DFT results

## amorphous SiO2 surface bearing 4.1 OH groups per nm², reaction [C4H12NSi]* + Mo(PhEt)2 → [C4H12NSi]Mo(PhEt)* + PhEt (Mo(PhEt)2 = bis(ethylbenzene)molybdenum) at a full inhibitor layer of bis(dimethylamino)dimethylsilane (bound by SiMe2(NMe2)2 + H* → SiC4H12N* + C2H7N; 2.1 per nm²), less one molecule per cell,, 1.45 nm² surface unit cell, gas-phase pressure of 10 Pa
transition-state theory on optB88-vdW//r2SCAN+rVV10 results
remark: not checked against measurements; a lower path may exist; from a constrained structure, not a true saddle; one patch of a glass that a learned potential made; the reference layer relaxed to a lower form; the slab has a lower form; with estimated vibrations
log10 of the rate constant from the adsorbed state in s⁻¹ at 250 °C: -11.6